Task: estimate the harmonic transition-state theory on rev-vdW-DF2 result for the surface reaction N(CH<sub>3</sub>)<sub>2</sub>_ads → CH<sub>3</sub>NCH<sub>2</sub>_ads + H_ads on single-crystal Rh(111) (remark: this method missed its lab check on barriers).
Answer: log10 k<sub>fwd</sub> (s⁻¹) at 200 °C 9.2, log10 k<sub>fwd</sub> (s⁻¹) at 300 °C 9.8, log10 k<sub>fwd</sub> (s⁻¹) at 400 °C 10.3 and log10 of the site-normalized backward rate constant in s⁻¹ at unit coverages, 300 °C 6.4

Task: estimate the r2SCAN ΔSCF result for a Ga atom (neighbours O at 1.86, 1.86, 2.10 and 2.12 Å; H at 1.61 Å; nearest metal Zn at 3.09 Å; 1.5 Å from the defect) at an O vacancy holding one H (charge +1; as H on metal; the missing O was bonded to 1 In and 2 Ga; nearest metals Ga at 1.5 Å, Ga at 2.0 Å, In at 2.5 Å, In at 3.2 Å and Ga at 3.6 Å) in InGaZnO<sub>4</sub> (amorphous, quench rate = 3 K/ps) (remark: not checked against measurements; a learned potential made the glass; includes a lasting rearrangement of the glass; without the cell's charged background, about 0.2 eV higher per unit of positive charge).
Answer: Ga 2p BE shift vs. mean Ga BE of the defect-free film 0.44 eV

Task: estimate the HSE06 result for orthorhombic Li<sub>2</sub>Rh<sub>3</sub>B<sub>2</sub> (Pbam) (r²SCAN meta-GGA geometry, axes labelled b, a, c from longest to shortest).
Answer: a-axis ρ₀λ figure of merit in the constant-mean-free-path approximation 26.0 ×10⁻¹⁶ Ω m², product of bulk resistivity and electron mean free path for current along b, with constant mean free path 30.5 ×10⁻¹⁶ Ω m², product of bulk resistivity and electron mean free path for current along c, with constant mean free path 17.9 ×10⁻¹⁶ Ω m² and constant-mean-free-path ρλ (harmonic mean over the three principal axes) 23.6 ×10⁻¹⁶ Ω m²

Q: What does B2GP-PLYP-D3(BJ)//ωB97X-D3(BJ) give for dissociative ionization of gaseous RuI(CO)<sub>4</sub> by electron impact to give RuI(CO)<sub>3</sub> + CO⁺ + 2 e⁻ (remark: not checked against measurements)?
A: The thermodynamic threshold energy at 0 K is 15.34 eV.

Q: What does harmonic transition-state theory on r2SCAN+rVV10//rev-vdW-DF2 give for the reaction Mo(HI)NI2* → MoNI2* + HI* on Mo/N-terminated β-Mo2N(001) (remark: the same calculation in rev-vdW-DF2 missed its lab check on barriers; a lower path, on which other bonds change too, may exist; only an estimate, as no saddle converged)?
A: The log10 k<sub>fwd</sub> (s⁻¹) at 200 °C is 4.6, the log10 k<sub>fwd</sub> (s⁻¹) at 300 °C is 6.0, the log10 k<sub>fwd</sub> (s⁻¹) at 400 °C is 7.0 and the log10 of the site-normalized backward rate constant in s⁻¹ at unit coverages, 300 °C is 2.9.

Task: estimate the transition-state theory on rev-vdW-DF2//r2SCAN+rVV10 result for HfI4 adsorbed on a full inhibitor layer of 3-hexyne (bound by hexyne → C6H9* + ½ H2; 2.7 per nm²) on bare Cu(111) surface (surface cell area 1.48 nm²) (remark: not checked against measurements; the inhibitors move aside, over an unknown barrier; with estimated vibrations).
Answer: k<sub>B</sub> T² d ln k<sub>des</sub>/dT for molecular desorption at 250 °C 0.98 eV, log10(k<sub>des</sub>/s⁻¹) for molecular desorption at 150 °C 6.5, log10(k<sub>des</sub>/s⁻¹) for molecular desorption at 250 °C 8.7 and log10(k<sub>des</sub>/s⁻¹) for molecular desorption at 350 °C 10.2

Task: estimate the optB88-vdW//rev-vdW-DF2 result for the reaction cyclo[C(CHCH2)CCHCHCH]* + O* → cyclo[C(CHCH2)CCCHCH]* + OH* on Ru(10-15) (remark: not checked against measurements).
Answer: reaction energy relative to isolated adsorbed species, without coadsorbate interactions 0.37 eV

Q: What does r²SCAN give for an unsupported Ø 0.47 nm nanowire with [100] axial orientation, made of orthorhombic titanium disilicide (Fddd) (crystal axes a, b, c in increasing length, each repeating unit containing 6 atoms as Ti<sub>2</sub>Si<sub>4</sub>) (remark: partly reconstructed from the ideal cut; magnetic here, unlike the bulk, perhaps spuriously)?
A: The average relaxation-induced bond strain with respect to the ideal as-cut geometry is -0.9 % and the maximum wire width measured from nucleus to nucleus is 4.0 angstrom.